{"formula": "Cu2ZnGeTe3S", "sg": "Cm, no. 8", "case": "uniaxial [010] strain of +3.6%", "xc": "DFT (PBEsol)", "remark": "without LO-TO splitting", "top zone-centre optical mode [cm-1]": 301}
{"formula": "LaCuO3", "sg": "R-3c, no. 167", "case": "(10-10) biaxial strain, ε = -0.5%", "xc": "PET-OMAD-S (machine-learned potential)", "remark": "without LO-TO splitting", "top zone-centre optical mode [cm-1]": 538}
{"formula": "Zn2OSe", "sg": "P3m1", "case": "at 1 GPa", "xc": "N12", "remark": "without LO-TO splitting", "top zone-centre optical mode [cm-1]": 482}
{"formula": "Y2RhCdAl4", "sg": "Amm2, no. 38", "xc": "DFT (PBEsol)", "remark": "without LO-TO splitting", "top zone-centre optical mode [cm-1]": 386}
{"formula": "NbTa4Mo", "sg": "P3m1, no. 156", "xc": "DFT (PBEsol)", "remark": "without LO-TO splitting", "top zone-centre optical mode [cm-1]": 209}
{"formula": "2H-TaSe2", "case": "uniaxial [1-100] strain of +1.6%", "xc": "HSE06+D3(BJ)", "remark": "without LO-TO splitting", "top zone-centre optical mode [cm-1]": 282}
{"formula": "LuTaS4", "sg": "C2/c", "xc": "HSE12+SOC", "remark": "without LO-TO splitting", "top zone-centre optical mode [cm-1]": 451}
{"formula": "Sc2HfCu2", "sg": "P-3m1, no. 164", "xc": "PET-MAD-S 1.6 (machine-learned potential)", "remark": "without LO-TO splitting", "top zone-centre optical mode [cm-1]": 216}
{"formula": "Lu5YO9", "sg": "P31m, no. 157", "xc": "r2SCAN meta-GGA", "remark": "without LO-TO splitting", "top zone-centre optical mode [cm-1]": 592}
{"formula": "pirquitasite (Ag2ZnSnS4)", "sg": "I-4, no. 82", "case": "under an applied pressure of 8 GPa", "xc": "PET-OMAD-S (machine-learned potential)", "remark": "without LO-TO splitting", "top zone-centre optical mode [cm-1]": 384}
{"formula": "AlP", "sg": "P42/mnm, no. 136", "case": "(100) biaxial strain, ε = -3%", "xc": "DFT-LDA", "remark": "without LO-TO splitting", "top zone-centre optical mode [cm-1]": 480}
{"formula": "Pb4SnTe5", "sg": "C2/m, no. 12", "xc": "PET-MAD-S 1.6 (machine-learned potential)", "remark": "without LO-TO splitting", "top zone-centre optical mode [cm-1]": 104}
{"formula": "Ta2Nb7", "sg": "C2/m, no. 12", "case": "(100) biaxial strain, ε = +1%", "xc": "PET-MAD-S 1.6 (machine-learned potential)", "remark": "without LO-TO splitting", "top zone-centre optical mode [cm-1]": 173}
{"formula": "LaBiAl2O6", "sg": "R3, no. 146", "xc": "r2SCAN meta-GGA", "remark": "without LO-TO splitting", "top zone-centre optical mode [cm-1]": 752}
{"formula": "BaSiSe3", "sg": "C2/m", "xc": "MACE-MPA-0 (machine-learned potential)", "remark": "without LO-TO splitting", "top zone-centre optical mode [cm-1]": 442}
{"formula": "SrRhZn", "sg": "P-6m2", "xc": "DFT (PBEsol)", "remark": "without LO-TO splitting", "top zone-centre optical mode [cm-1]": 231}